Calculations on a bilayer of BiTeBr (Te-Bi-Br from the bottom) on BiTeBr (Br-Bi-Te from the bottom) with its upper layer shifted 7/12 of the cell's long diagonal from AcB BaC stacking (sites lettered from the bottom, anions in capitals, AcB CbA is at 1/3) with r2SCAN+rVV10 (remark: not checked against measurements) yield a relative energy with respect to AcB CbA stacking of 3.45 meV per unit cell and a d_int (distance between the layers' facing atomic planes) of 3.345 Å.
Calculations on a bilayer of BiTeCl (Te-Bi-Cl from the bottom) on BiTeCl (Cl-Bi-Te from the bottom) with its upper layer shifted 1/6 of the cell's long diagonal from AcB BaC stacking (sites lettered from the bottom, anions in capitals, AcB CbA is at 1/3) with r2SCAN+rVV10 (remark: not checked against measurements) yield a relative energy with respect to AcB CbA stacking of 55.52 meV per unit cell and a d_int (distance between the layers' facing atomic planes) of 3.817 Å.